* Al2 Fe7 in P-3m1, trigonal, under 6 GPa: HSE06 (remark: doubtful: the cell isn't fully relaxed) DOS within ~0.2 eV of EF 0.312 states/eV per atom, spin polarization ratio near the Fermi energy -14.21 %, largest local spin magnetic moment μ_spin 2.950 μB
* Nb1 Si2 V2 in P4/mbm, tetragonal, keeping the Ti2NbSi2 lattice: HSE06 DOS within ~0.2 eV of EF 0.529 states/eV per atom
* Cd1 Hg1 Mg1 Mn1 O4 in Cm, monoclinic: PBEsol (remark: not the ground state) DOS within ~0.2 eV of EF 0.292 states/eV per atom, spin polarization ratio near the Fermi energy 57.94 %, largest local spin magnetic moment μ_spin 3.469 μB
* Pt1 Rh1 Si1 in F-43m, cubic: HSE06 DOS within ~0.2 eV of EF 0.263 states/eV per atom, average band velocity magnitude at EF 11.05 10⁵ m/s, modulus of rigidity (Hill average) 85.76 GPa, Hill-averaged Young's modulus 229.7 GPa, elastic tensor component C11 456.2 GPa, elastic tensor component C12 128.9 GPa
* Mg2 Ni1 Pd1 in Fm-3m, cubic: SCAN+rVV10 DOS within ~0.2 eV of EF 0.508 states/eV per atom, average band velocity magnitude at EF 5.605 10⁵ m/s
* Ag1 Ti3 in Pm-3n, cubic, -3% biaxial strain parallel to (001): PBEsol DOS within ~0.2 eV of EF 1.182 states/eV per atom, strain energy 26.16 meV atom⁻¹, mean in-plane stress σ∥ (positive = tensile) -9.056 GPa
* Cu1 Ge2 La2 Pd1 in P-6m2, hexagonal, under 1.5 GPa: r²SCAN+SOC DOS within ~0.2 eV of EF 0.510 states/eV per atom
* Mg5 Sr1 in F-43m, cubic: rMS-RPBEl DOS within ~0.2 eV of EF 0.507 states/eV per atom